Calculated properties

Ag3Au7Zn2 (P2/m) by r²SCAN -> states at the Fermi level per eV per atom of its element (Ag 4d) 0.042, states at the Fermi level per eV per atom of its element (Au 5d) 0.074, states at the Fermi level per eV per atom of its element (Zn 3d) 0.005
Hf4GeSiC2 (P-6m2) by r²SCAN -> states at the Fermi level per eV per atom of its element (Hf 5d) 0.51, states at the Fermi level per eV per atom of its element (Ge 4s) 0.012, states at the Fermi level per eV per atom of its element (Ge 4p) 0.23, states at the Fermi level per eV per atom of its element (Si 3p) 0.23, states at the Fermi level per eV per atom of its element (C 2p) 0.051
CuMnS2 (Cm) by r²SCAN -> states at the Fermi level per eV per atom of its element (Cu 3d) 0.31, states at the Fermi level per eV per atom of its element (Mn 3d) 0.27, states at the Fermi level per eV per atom of its element (S 3p) 0.31
Sc5RhPd2 (Pbam) by r²SCAN -> states at the Fermi level per eV per atom of its element (Sc 3d) 0.68, states at the Fermi level per eV per atom of its element (Rh 4d) 0.16, states at the Fermi level per eV per atom of its element (Pd 4d) 0.13
Pd6InGa (P4/mmm) by r²SCAN -> states at the Fermi level per eV per atom of its element (Pd 4d) 0.82, states at the Fermi level per eV per atom of its element (In 5s) 0.18, states at the Fermi level per eV per atom of its element (In 5p) 0.17, states at the Fermi level per eV per atom of its element (Ga 4s) 0.24, states at the Fermi level per eV per atom of its element (Ga 4p) 0.15
SmTl3 (Pm-3m) by r²SCAN -> states at the Fermi level per eV per atom of its element (Sm 5d) 0.68, states at the Fermi level per eV per atom of its element (Tl 6s) 0.069, states at the Fermi level per eV per atom of its element (Tl 6p) 0.30
Sc4Rh2PtSn (R-3m) by r²SCAN -> states at the Fermi level per eV per atom of its element (Sc 3d) 0.33, states at the Fermi level per eV per atom of its element (Rh 4d) 0.46, states at the Fermi level per eV per atom of its element (Pt 5d) 0.24, states at the Fermi level per eV per atom of its element (Sn 5s) 0.020, states at the Fermi level per eV per atom of its element (Sn 5p) 0.28
Ta2VPt (P42/mmc) by r²SCAN -> states at the Fermi level per eV per atom of its element (Ta 5d) 0.61, states at the Fermi level per eV per atom of its element (V 3d) 1.02, states at the Fermi level per eV per atom of its element (Pt 5d) 0.28
Ga5Al2 (P4/mbm) by r²SCAN -> states at the Fermi level per eV per atom of its element (Ga 4s) 0.092, states at the Fermi level per eV per atom of its element (Ga 4p) 0.26, states at the Fermi level per eV per atom of its element (Al 3p) 0.16
La5Cu2Ge (I4/mcm) by r²SCAN -> states at the Fermi level per eV per atom of its element (La 5d) 1.13, states at the Fermi level per eV per atom of its element (La 4f) 0.12, states at the Fermi level per eV per atom of its element (Cu 3d) 0.12, states at the Fermi level per eV per atom of its element (Ge 4s) 0.040, states at the Fermi level per eV per atom of its element (Ge 4p) 0.29
Ta3AsSe3 (P63/m) by r²SCAN -> states at the Fermi level per eV per atom of its element (Ta 5d) 0.64, states at the Fermi level per eV per atom of its element (As 4s) 0.004, states at the Fermi level per eV per atom of its element (As 4p) 0.14, states at the Fermi level per eV per atom of its element (Se 4p) 0.10
Ba2Pt6SnSb (C2/m) by r²SCAN -> states at the Fermi level per eV per atom of its element (Ba 5d) 0.21, states at the Fermi level per eV per atom of its element (Pt 5d) 0.29, states at the Fermi level per eV per atom of its element (Sn 5s) 0.024, states at the Fermi level per eV per atom of its element (Sn 5p) 0.39, states at the Fermi level per eV per atom of its element (Sb 5s) 0.050, states at the Fermi level per eV per atom of its element (Sb 5p) 0.49
K2Po5 (C2/m) by r²SCAN+rVV10 -> states at the Fermi level per eV per atom of its element (Po 6p) 0.13
Zr2Si (P-62m) by r²SCAN -> states at the Fermi level per eV per atom of its element (Zr 4d) 0.70, states at the Fermi level per eV per atom of its element (Si 3p) 0.13
Y3Pd4Al7 (C2/m) by r²SCAN -> states at the Fermi level per eV per atom of its element (Y 4d) 0.79, states at the Fermi level per eV per atom of its element (Pd 4d) 0.17, states at the Fermi level per eV per atom of its element (Al 3p) 0.39
Au5In2Sb2 (P-1) by r²SCAN -> states at the Fermi level per eV per atom of its element (Au 5d) 0.084, states at the Fermi level per eV per atom of its element (In 5s) 0.13, states at the Fermi level per eV per atom of its element (In 5p) 0.36, states at the Fermi level per eV per atom of its element (Sb 5s) 0.052, states at the Fermi level per eV per atom of its element (Sb 5p) 0.59
MgCoIn2 (Cmcm) by r²SCAN -> states at the Fermi level per eV per atom of its element (Co 3d) 0.40, states at the Fermi level per eV per atom of its element (In 5s) 0.044, states at the Fermi level per eV per atom of its element (In 5p) 0.27
FeGaGe (Fddd) by r²SCAN -> states at the Fermi level per eV per atom of its element (Fe 3d) 0.64, states at the Fermi level per eV per atom of its element (Ga 4s) 0.032, states at the Fermi level per eV per atom of its element (Ga 4p) 0.22, states at the Fermi level per eV per atom of its element (Ge 4s) 0.033, states at the Fermi level per eV per atom of its element (Ge 4p) 0.19
Ba2Ni4Ga3Sn (P-4m2) by r²SCAN -> states at the Fermi level per eV per atom of its element (Ba 5d) 0.42, states at the Fermi level per eV per atom of its element (Ni 3d) 0.65, states at the Fermi level per eV per atom of its element (Ga 4s) 0.063, states at the Fermi level per eV per atom of its element (Ga 4p) 0.47, states at the Fermi level per eV per atom of its element (Sn 5s) 0.031, states at the Fermi level per eV per atom of its element (Sn 5p) 0.60
VFe4Rh (F-43m) by r²SCAN -> states at the Fermi level per eV per atom of its element (V 3d) 2.08, states at the Fermi level per eV per atom of its element (Fe 3d) 0.77, states at the Fermi level per eV per atom of its element (Rh 4d) 1.23
BaCoIrGe2 (I-4m2) by r²SCAN -> states at the Fermi level per eV per atom of its element (Ba 5d) 0.15, states at the Fermi level per eV per atom of its element (Co 3d) 0.45, states at the Fermi level per eV per atom of its element (Ir 5d) 0.18, states at the Fermi level per eV per atom of its element (Ge 4s) 0.032, states at the Fermi level per eV per atom of its element (Ge 4p) 0.18
Sc3RuGaAl2Ge2 (Amm2) by r²SCAN -> states at the Fermi level per eV per atom of its element (Ge 4p) 0.083
Ta4NiAl (P4/mcc) by r²SCAN -> states at the Fermi level per eV per atom of its element (Ta 5d) 0.82, states at the Fermi level per eV per atom of its element (Ni 3d) 0.37, states at the Fermi level per eV per atom of its element (Al 3p) 0.084
FePtAu2 (P4mm) by r²SCAN -> states at the Fermi level per eV per atom of its element (Fe 3d) 0.93, states at the Fermi level per eV per atom of its element (Pt 5d) 0.35, states at the Fermi level per eV per atom of its element (Au 5d) 0.12